First-principles data

| compound | system | functional | remark | peak energy of the O K-edge absorption (5th of 5 peaks) [eV] |
|---|---|---|---|---|
| amorphous In-Ga-Zn oxide (In:Ga:Zn = 2:3:1) | O atom (neighbours Ga at 1.82 Å (which has 4 O), Ga at 1.84 Å (4 O), Zn at 2.09 Å (5 O)), defect-free, quenched sample 5, 1 eV broadening, energy scale calibrated to ZnO's measured peak | r2SCAN with half a core hole | such values missed their lab check; a learned potential made the glass | 545.5 |
| amorphous InGaZnO_x (In/Ga/Zn molar ratio 10/1/1) | O atom (neighbours In at 2.07 Å (which has 5 O), In at 2.12 Å (6 O), In at 2.14 Å (6 O)), defect-free quenched configuration #7, spectral broadening 1 eV, measured ZnO peak used as the energy calibration standard | LAK with a full core hole on r2SCAN geometries | such values missed their lab check; a learned potential made the glass | 546.7 |